Computed values

When HfSi₄C₃Ge₂ in Imm2, No. 44 is calculated with rev-vdW-DF2, the heat of formation is 0.1 eV per atom.